Computed values

compound	system	theory	remark	result
amorphous HfO2 surface bearing 6.7 OH groups per nm²	reaction O-Hf(C5H5)(NMe2)2* + H2O → O-Hf(C5H5)(NMe2)(OH)* + HNMe2 (co-reactant's ligand exchange; following O-H* + HfCp(NMe2)3 → O-Hf(C5H5)(NMe2)2* + HNMe2; the grafted Hf is bonded to one O and one OH of the surface), periodic surface cell, 1.19 nm²	HSE06-D3(BJ)//r2SCAN+rVV10	r2SCAN+rVV10 missed its lab check on barriers; a higher saddle may lie on the way; one patch of a glass that a learned potential made; the barrier may be largely the molecule's release from another site	Ea from the adsorbed state 0.76 eV; ΔE‡ measured from the infinitely separated reactants -0.05 eV; barrier for the back reaction of the adsorbed products 1.51 eV
clean rutile-type GeO2(110)	etch step Cl2(g) → Cl (on 1 Ge) + Cl (on 1 O) (Cl2 breaking its Cl-Cl bond), supercell cross-section 1.07 nm²	r2SCAN+rVV10	sensitive to the slab's thickness	slab HOMO energy vs. vacuum before the reaction step -8.28 eV; E_LUMO − E_vac of the slab before reaction -6.02 eV; outward dipole moment of the cell at the TS relative to the unreacted surface 0.08 e Å
(0001) face of alpha-phase Al2O3, hydroxylated to 5.1 terminally bound and 5.1 bridge-bonded OH per nm²	Hf atom (bonded to 4 Cl, and to 2 O of the surface) of intact adsorbed HfCl4, surface coverage 0.73 nm⁻²	r2SCAN ΔSCF on r2SCAN+rVV10 geometries	not checked against measurements; a bond of the surface opens; less sure for a transition metal in a compound	ΔBE(Hf 4f7/2) vs. gas-phase HfCl4 (reference Hf bonded to 4 Cl) -0.65 eV; Hf 4f7/2 initial-state shift vs. Hf bound to 4 Cl in HfCl4(g) 0.27 eV; screening contribution to the Hf 4f7/2 binding energy shift with respect to Hf bound to 4 Cl atoms in gaseous HfCl4 -0.92 eV
hydroxylated wz-ZnO(0001) (5.6 μ-OH nm⁻²)	surface Zn atom (bonded to 3 O, and to O of the adsorbate; 1.3 Å below the adsorbate-free surface's top heavy atom) beside intact adsorbed CO, surface coverage 0.92 nm⁻²	PBEsol ΔSCF on r2SCAN+rVV10 geometries	the slab has an unscreened polarization field; the slab's own field lowers the top's lines by roughly 0.2 eV against the substrate's; a bond of the surface opens	Zn 2p3/2 chemical shift referenced to the substrate's own Zn 2p3/2 line 0.40 eV
uncharged aqueous species [Sc(C3H2O4)(OH)(H2O)4]	pentagonal bipyramidal, singlet, ligand bound by 2 carboxyl O; ligand, in any protonation state: malonate	B3LYP-D4/C-PCM with no outer waters	-	harmonic wavenumber of the highest-frequency mode 3837 cm-1
amorphous HfOF2	reaction Hf(acac)* + 3 F* → Hf vacancy + HfF3(acac)(g) at a top Hf atom (originally bonded to 6 F), 1.39 nm^2 surface supercell	ωB97M-V//r2SCAN+rVV10	not checked against measurements; one site of one small amorphous model	etch product desorption energy 3.42 eV
MoCl5 on an otherwise clean Ni(111) surface	coverage 1.20 × 10¹⁴ cm⁻², molecular state	vdW-DF2	-	length of the shortest adsorbate-to-surface Mo-Ni bond 2.47 Å
diffusion of the interstitial N along the coincidence interface of Al3Sc(111) with Si-terminated 3C-SiC(111)	matched at 4:13 surface cells, rotated by 13.9°, SiC strained by 4.1% and 4.1%	RPBE	the same calculation in r2SCAN missed its lab check; an idealized interface	segregation energy of the defect from the Al3Sc lattice interior (negative = trapped at the boundary) -1.61 eV